Calculated properties

## bixbyite indium oxide [#206], complex of a Mg-for-In substitution and a Si-for-In substitution (Mg_In–Si_In), charge +1, spin 1/2, on the In site with 6 O at a mean 2.18 Å and the In site with 6 O at a mean 2.19 Å, about C1 symmetry, nucleus: In with 6 O at 2.13 to 2.23 Å, 4.76 Å from the atom with the most spin
DD-PBE0 on HSE06 geometries results
remark: a lower, rearranged state exists
indium-115 quadrupole coupling constant eQV_zz/h: 113 MHz
atomic spin population (Voronoi partitioning): 0.001 electrons

## Si dangling bond (backed by three C) with N in place of the Si near the interface of SiO2 on the polar faces of 4H-SiC (model 3), 4H-SiC(0001) Si-face/SiO2, interface no. 1, 0.7 Å on the semiconductor side
TASK results
remark: one site in one model; one charge is only metastable; the same calculation in HSE06 missed its lab check
(-1/-2) charge transition level above the VBM of 4H-SiC: 3.11 eV

## the gas-phase protolysis CoCl2 + HN(CH3)2 → Co(N(CH3)2)Cl + HCl
collision-limit rate theory on PBE0-D3(BJ)//ωB97X-D3(BJ) results
remark: the same calculation in ωB97M-V missed its lab check on rates; no saddle was found, and the real rate may be far lower; the pair may be trapped as a complex
upper bound on log10 k_HPL at 100 °C (k in cm³/molecule/s): -19.5
upper bound on log10 k_HPL at 200 °C (k in cm³/molecule/s): -17.3
upper bound on log10 k_HPL at 300 °C (k in cm³/molecule/s): -15.8
upper bound on log10 k_HPL at 400 °C (k in cm³/molecule/s): -14.7

## orthorhombic Mo2C (dimolybdenum carbide) [#60], uniaxial tension along [100] in the ζ-Fe2N-type cell (a < c < b), remaining stress components fully relaxed
DFT (r2SCAN) results
volume change at 1% tensile strain: 0.3 %
volume change at 2.5% tensile strain: 0.8 %
volume change at 5% tensile strain: 1.6 %
volume change at 7.5% tensile strain: 2.3 %
volume change at 10% tensile strain: 3.2 %
volume change at 12.5% tensile strain: 4.2 %